Computed values

According to r2SCAN+rVV10, an N atom (in C10H26MoN3O; bonded to 2 C and Mo) of the adsorbed product of the step O-Mo(NtBu)2(NMe2)* + H2O → O-Mo(NtBu)(NHtBu)(NMe2)(OH)* (earlier: Mo(NtBu)2(NMe2)2 binds at O-H and loses NMe2 as HNMe2) on (101) surface of α-cristobalite SiO₂ with a single-silanol density of 4.9 nm⁻² (coverage = 0.61/nm2) (remark: the product may have lower forms) has a bond length N-C of 1.46 Å, a bond length N-Mo of 1.93 Å and a height above the adsorbate-free surface's top heavy atom of 1.8 Å.
At the rev-vdW-DF2 level, SiH2CH3 adsorbed on Si-terminated tetragonal WSi2(112) precovered with 18.5 W per nm² (1.24 nm² cell) (remark: this method missed its lab check on clean surfaces; an adsorbed state may be short-lived; the layer is metastable) shows a formation energy (against CH4(g), SiH4(g) and H2(g)) of -2.77 eV.
According to HSE06, the tin–titanium complex (Sn_Hf–Ti_Hf) in m-hafnium(IV) oxide (charge +1, spin 1/2, about C1 symmetry, nucleus: Hf with 7 O at 2.03 to 2.23 Å, 2.23 Å from the atom with the most spin) (remark: hardly checked against measurements for such a metal; the isotropic part lacks core polarization) has a principal ¹⁷⁷Hf hyperfine value (smallest in size) of -12.9 MHz, a principal ¹⁷⁷Hf hyperfine value (middle in size) of -13.4 MHz and a principal ¹⁷⁷Hf hyperfine value (largest in size) of -15.2 MHz.
According to collision-limit rate theory on r2SCAN-D4//ωB97X-D3(BJ), the gas-phase ligand exchange NbHF4 + BH3 → NbH2F3 + BH2F (remark: not checked against measurements; no saddle was found, and the real rate may be far lower) has a log10 of an upper bound on the rate constant in cm³ molecule⁻¹ s⁻¹ (100 °C, high-pressure limit) of -13.1, a log10 of an upper bound on the rate constant in cm³ molecule⁻¹ s⁻¹ (200 °C, high-pressure limit) of -12.1, a log10 of an upper bound on the rate constant in cm³ molecule⁻¹ s⁻¹ (300 °C, high-pressure limit) of -11.5 and a log10 of an upper bound on the rate constant in cm³ molecule⁻¹ s⁻¹ (400 °C, high-pressure limit) of -11.1.
According to r2SCAN, Ag on Si's site in ZrSiO4 (I41/amd) (remark: this charge state isn't settled) has a distance from the Ag atom to its nearest neighbour, O (charge -1) of 1.88 Å, a displacement of the Ag atom from the lattice site (charge -1) of 0.62 Å, a distance from the Ag atom to its nearest neighbour, O (charge -2) of 1.94 Å, a displacement of the Ag atom from the lattice site (charge -2) of 0.68 Å, a distance from the Ag atom to its nearest neighbour, O (charge -3) of 1.99 Å and a displacement of the Ag atom from the lattice site (charge -3) of 0.87 Å.
At the PW6B95-D3(BJ)//ωB97X-D3(BJ) level, an intermediate of the gas-phase ligand exchange Ru(acac)2(CO)2 + BH3 → RuH(acac)(CO)2 + BH2OC(CH3)(CHC(CH3)(O)) (singlet, with both the old and the new bonds; acac: acetylacetonate) (remark: not checked against measurements) shows an enthalpy at 298 K relative to the separated reactants of -104.3 kJ/mol.
According to rev-vdW-DF2, an ordered monolayer of the phosphonic acid C6H6F9O3P (R-PO(OH)2 → RPO3H* + ½ H2, R = 1H,1H,2H,2H-perfluorohexyl) on bare Ir(111) (2.62 molecules per nm², 1 per cell) (remark: not checked against measurements) has a work function of the uncoated surface of 5.79 eV.
At the HSE06 level, an O vacancy with 2 N in place of 2 O beside it near the interface of amorphous HfO2 on amorphous In2O3 (6.5 Å into the amorphous In2O3 from interface 1) (remark: one site in one model; one charge is only metastable; the glass itself may hold the carrier; involves a charge at which two N have bonded as N2 or its anion; the defect moves or rebonds away from this site; includes a wider rearrangement of the stack; this method missed its lab check) shows a transition level above valence band of amorphous In2O3 (+6/+5) of 2.24 eV and a transition level above valence band of amorphous In2O3 (+5/+4) of 2.32 eV.
At the r2SCAN with HSE06 band edges level, Ce on Sc's site in ScAl7N8 (Cm) (an ordered alloy, with the pure elements as reservoirs) (remark: not checked against measurements) shows a formation energy with Fermi level in mid gap of 2.65 eV and a most stable charge with Fermi level in mid gap of 1 e.
At the r2SCAN ΔSCF on HSE06 geometries level, a Hf atom (bonded to 6 O at 2.10 to 2.60 Å and 1 Hf at 3.56 Å; 1.8 Å from the defect's centre; 6.4 Å into the monoclinic HfO2 from the other interface) at an O vacancy (charge -2; 5.9 Å into the monoclinic HfO2 from the interface) in a stack of m-HfO₂(001)/a-SiO₂ heterostructure (remark: atoms' shifts narrowly missed their lab check; one small model of the interface; the frozen core made Hf's shifts 21% too large in test molecules) shows a core-level Hf 4f binding-energy shift (relative to the same atom without the defect) of -1.94 eV.
According to binary-encounter-Bethe (BEB) theory on Hartree-Fock orbitals with an ωB97M-V threshold, gaseous GaBr3(SMe2) (name: tribromo(dimethyl sulfide)gallium) (remark: this method missed its lab check) has a peak total electron-impact ionization cross section of 22.9 Å².
At the HSE06 level, the aluminum–nitrogen complex (Al_B–N_B) in hexagonal boron nitride (at the measured lattice, charge +1, spin 1/2, about C1 symmetry, nucleus: N with 1 N at 1.40 Å and 2 B at 1.47 to 1.52 Å, 1.4 Å from the atom with the most spin) shows an isotropic ¹⁴N hyperfine coupling a of 0.53 MHz, an axial ¹⁴N hyperfine coupling b (A∥ = a + 2b) of 5.55 MHz, a quadrupole coupling eQVzz/h of ¹⁴N of 5.67 MHz, a field-gradient asymmetry η of 0.27, a net spin on the atom (in its Voronoi cell) of 0.086 electrons and a net s spin on the atom (in its PAW sphere) of 0.001 electrons.
According to DD-PBE0 on HSE06 geometries, Sn on Ge's site next to interstitial H in diamond-cubic Ge (Fd-3m) (at the measured lattice, charge 0, spin 1/2, about C3v symmetry) (remark: this charge is never the stable one; sensitive to the k-mesh) has a net spin on all the Ge atoms of 0.63 electrons, a net spin on all the H atoms of 0.14 electrons and a net spin on all the Sn atoms of 0.24 electrons.
According to r2SCAN+rVV10//rev-vdW-DF2, *SiH₂CH₃ decomposition to *CH₃ + *SiH₂ over the Ni/Si-terminated (010) facet of NiSi (lattice constants b < a < c) (remark: not checked against measurements; a bond is so stretched that an adsorbate may be little more than its pieces) has a reaction energy (each species adsorbed separately) of -0.58 eV.
According to harmonic transition-state theory on r2SCAN+rVV10//rev-vdW-DF2, the reaction AlH3(N(CH3)3)* → AlH2(N(CH3)3)* + H* on Al/Ir-terminated IrAl(110) precovered with 2.9 CH2CHCH2 per nm² (1.02 nm² cell) (remark: the same calculation in rev-vdW-DF2 missed its lab check on clean surfaces' barriers; only an estimate, as no saddle converged; may be too fast, as any rise to the separated fragments isn't counted) has a log10 of the reaction probability per collision from the gas (300 °C, if the layer doesn't block it) of 0.0.
According to HSE06 ΔSCF on r2SCAN+rVV10 geometries, a surface Zn atom (bonded to 3 O, and to O of the adsorbate; 1.3 Å below the adsorbate-free surface's top heavy atom) beside the adsorbed product of the step O-SnMe3* + H2O → O-SnMe2(OH)* + CH4 (earlier: SnMe4 binds at O-H and loses Me as CH4) on hydroxylated wurtzite ZnO(0001) surface with 5.6 OH per nm² in bridge sites (coverage = 0.92/nm2) (remark: its lab check passed, but had no case like this; the slab has an unscreened polarization field; the slab's own field lowers the top's lines by roughly 0.2 eV against the substrate's; the product may have lower forms) has a core-level Zn 2p3/2 binding-energy shift (relative to the substrate's own line) of 0.15 eV.
According to rev-vdW-DF2, the reaction Ru(EtCp)(dmpd)* → Ru(dmpd)* + (EtCp)* on Ru(10-15) precovered with 5.9 CO per nm² (1.69 nm² cell, dmpd: 2,4-dimethylpentadienyl) (remark: this method missed its lab check on clean surfaces' barriers; no saddle was found on the path; the clean surface's value is doubtful; it binds differently on the clean surface) has an energy of the proposed path's top less that on the clean surface, both relative to the gas of 0.57 eV.
At the HSE06 level, Ga on Mo's site in free-standing monolayer 2H-MoTe2 (remark: such sites, shapes and spins missed their lab check) shows a net spin moment (charge +1) of 2 μB, a distance from the Ga atom to its nearest neighbour, Te (charge +1) of 2.67 Å, a Bader charge of the Ga atom (charge +1) of 0.56 e, a distance from the Ga atom to its nearest neighbour, Te (charge 0) of 2.66 Å, a Bader charge of the Ga atom (charge 0) of 0.76 e and a distance from the Ga atom to its nearest neighbour, Te (charge -1) of 2.67 Å.
At the HSE06 ΔSCF on r2SCAN geometries level, Hf on Y's site next to a vacancy of O in cubic Y2O3 (Ia-3) (charge -1, on the Y site with 6 O at 2.25 to 2.33 Å, atom: Hf with 5 O at 2.07 to 2.39 Å, part of the defect) (remark: such values missed their lab check, which had only other elements; the frozen core may make Hf's shifts 10 to 20% too large) shows a core-level Hf 4f binding-energy shift (relative to Hf on Y's site at charge +1) of -2.04 eV.
At the r2SCAN level, S-doped 3C-SiC (F-43m) with 3.12% of the Si sites substituted (1.5×10²¹ cm⁻³) (periodic doping, neutral charge state, lattice vectors held at pristine r2SCAN values, 3m symmetry at the dopant, SOC off) (remark: not checked against measurements; one dopant per cell can't show mixed charge states) shows a number of free carriers per dopant in the host's bands of 0.00.
At the HSE06 on r2SCAN geometries level, an In atom (bonded to 5 O; 3.95 Å from the defect) at an O vacancy (charge +2; the missing O was bonded to 2 Ga and 1 Zn; nearest metals Ga at 1.8 Å, Zn at 1.9 Å, Ga at 2.7 Å, Ga at 2.7 Å and Ga at 3.4 Å) in non-crystalline In–Ga–Zn oxide with [In]:[Ga]:[Zn] = 2:1:1 (remark: such values missed their lab check, which had only other elements; a learned potential made the glass) shows a quadrupole coupling C_Q of ¹¹⁵In of -331 MHz.
According to RPBE on r2SCAN geometries, antimony diffusion via vacancies in orthorhombic molybdenum hemicarbide (Mo₂C) (Pbcn, #60) (on the Mo site, paired with a V_Mo, axes a < c < b, rich limits from the pure elements or spontaneous vacancy formation, competing phases ignored) (remark: the same calculation in r2SCAN missed its lab check; diffusion in real samples may be far faster) has an activation energy of diffusion with equilibrium vacancies (Mo-rich) of 4.46 eV and an activation energy of diffusion with equilibrium vacancies (C-rich) of 4.18 eV.
According to RPBE on r2SCAN+rVV10 geometries, a shorted capacitor of wurtzite AlN (0001) on Pt(111) and under Ti-ended TiN(111) (8 cation planes thick, fcc Pt and rock-salt TiN strained to fit the film, abrupt single-domain model) (remark: not checked against measurements; an electrode reconstructed) has a difference between the polarities in the two interfaces' mean electron barrier (polarized up minus down) of 0.17 eV and an energy difference between the polarities (polarized up minus down) of 3.13 J/m².
At the r2SCAN molecular dynamics level, the recoil ejection of CuO from the surface of O-modified Cu(111) (6.1 O nm⁻² added to the bare surface) (7.654 eV outward recoil normal to the surface applied to all of CuO including shared ligands, one trajectory, 9 Cu-Cu and 2 O-Cu bonds to the surface, Cu 1.13 Å below the highest atom, A = 0.66 nm², T = 0 K) shows a gain in potential energy (at 125.3 fs) of 5.60 eV and a gain in potential energy (at 165.8 fs) of 6.16 eV.
At the r2SCAN level, an interstitial zirconium atom (Zrᵢ) in theta-aluminum(III) oxide (lowest-energy structure on the migration pathway) (remark: a rival form or path lies close; not checked against measurements) shows a relaxation volume (charge +2, Fermi level at the valence band top) of 25.0 Å³ and a relaxation volume (charge +2, Fermi level at the conduction band bottom) of 39.4 Å³.
According to r2SCAN, Li-doped ZnTe (F-43m, 2.8×10²⁰ cm⁻³, 1.56% of Zn sites substituted) (ordered doping with neutral centers, lattice parameters constrained to undoped r2SCAN+rVV10 values, excluding spin-orbit coupling) (remark: not checked against measurements) has an energy of the conduction valley at L relative to the band edge (undoped host) of 0.355 eV and a change on doping in the energy of the conduction valley at L relative to the band edge of -0.006 eV.
According to rev-vdW-DF2, an adlayer of atomic O on Al-terminated NiAl(100) (1.0 nm² cell) (remark: not checked against measurements; the surface itself rearranges; lies above a mixture of thinner and denser layers in rev-vdW-DF2) has a mean formation energy per adsorbate (6.0 per nm², against O2(g)) of -4.43 eV.
According to LAK on r2SCAN geometries, an O atom (bonded to 3 In; 1.49 Å from the defect) at interstitial H (charge -1; as a hydroxyl; nearest metals In at 2.6 Å, In at 2.7 Å, Ga at 2.7 Å, In at 2.8 Å and In at 3.0 Å) in non-crystalline In–Ga–Zn oxide with [In]:[Ga]:[Zn] = 2:1:2 (remark: such values missed their lab check; a learned potential made the glass; it may ionize in a larger cell; metals trap two of the electrons, and in HSE06 such forms are almost never as stable as charge +1; includes a lasting rearrangement of the glass; the sign means little, as η is near 1) has a quadrupole coupling C_Q of ¹⁷O of -2.73 MHz.
At the r2SCAN level, an O atom (bonded to 3 In and 1 Ga; 3.95 Å from the defect) at interstitial H (charge -1; as a hydroxyl; nearest metals In at 2.6 Å, In at 2.6 Å, In at 2.7 Å, Ga at 3.1 Å and In at 3.1 Å) in non-crystalline In–Ga–Zn oxide with [In]:[Ga]:[Zn] = 4:1:1 (remark: not checked against measurements; a learned potential made the glass; metals trap two of the electrons, and in HSE06 such forms are almost never as stable as charge +1; includes a lasting rearrangement of the glass; without the cell's charged background, about 0.2 eV higher per unit of positive charge; with the core hole its sign may differ) shows an initial-state O 1s binding-energy shift (relative to its element's mean in the defect-free film) of 0.25 eV and an initial-state O 1s binding-energy shift (relative to the same atom without the defect) of 0.00 eV.
According to r2SCAN ΔSCF, an O atom (neighbours Ga at 1.80 Å (which has 4 O), Ga at 1.81 Å (4 O); 3.35 Å from the defect) at an O vacancy (charge 0; the missing O was bonded to 3 Ga; nearest metals Ga at 1.5 Å, Ga at 1.7 Å, Ga at 2.4 Å, Ga at 3.1 Å and Ga at 3.4 Å) in amorphous gallium-zinc oxide (5:1 Ga:Zn) (remark: not checked against measurements; a learned potential made the glass) has a core-level O 1s binding-energy shift (relative to its element's mean in the defect-free film) of -0.81 eV.
At the LDA on r2SCAN+rVV10 geometries level, an unsupported 6-cation-layer Hf₀.₅Zr₀.₅O₂ (101) slab cleaved from the tetragonal P42/nmc phase (indexed on a 3.6 × 3.6 × 5.2 Å cell, Hf and Zr in alternate planes, 1×2 cell, bare, doped with 1 Si for Hf per 90 Å² cell, dopants in the middle layers) (remark: not checked against measurements) shows a solution energy (taking up α-cristobalite and giving off monoclinic HfO2) of 0.564 eV per Si.
At the HSE06 level, the gallium–manganese complex (Ga_Si–Mnᵢ) in elemental silicon (Si) (net magnetization 5 μB (q = +1), 4 μB (q = 0)) (remark: such energies were too low in their lab check) shows a vertical emission energy if radiative (electron capture at charge +1) of 0.18 eV, a vertical photoionization energy (electron release from charge 0) of 0.34 eV, a vertical emission energy if radiative (hole capture at charge 0) of 0.80 eV and a vertical photoionization energy (hole release from charge +1) of 0.96 eV.